Computed values

a mean-field microkinetic model on RPBE//rev-vdW-DF2 (worse than guessing on published processes) gives ABC-type thermal ALD of RuSi (A = RuH$_{2}$(PF$_{3}$)$_{4}$, B = SiHCl$_{3}$, C = H$_{2}$) on the Ru/Si termination of CsCl-type RuSi(110) (doses: 10 Pa for 2 s then 100 Pa for 10 s then 100 Pa for 10 s, with 5 s purges) (remark: this model missed its lab check; growth from the precursor alone may be false; some by-products' volatility is assumed; no growth of RuSi; that may be false, as this functional puts deposition too far uphill; not yet steady) a net Ru GPC at 400 °C of 0.00 atoms/nm² and a net Si GPC at 400 °C of -0.10 atoms/nm².

a mean-field microkinetic model on optB88-vdW//rev-vdW-DF2 (worse than guessing on published processes) predicts that ruthenium deposition on Ru(0001) via successive (η6-PhEt)Ru(η4-butadiene) and HCOOH thermal ALD half-cycles (doses: 10 Pa for 2 s then 100 Pa for 10 s, with 5 s purges, PhEt: ethylbenzene) (remark: this model missed its lab check; the precursor already loosens a ligand as it lands; the model has no sink for the precursor's carbon, so any that stays limits growth; no growth of Ru, with solid C favoured; that may be false, as this functional puts deposition too far uphill; may be a numerical spike) has a net Ru GPC at 300 °C of 0.00 atoms/nm².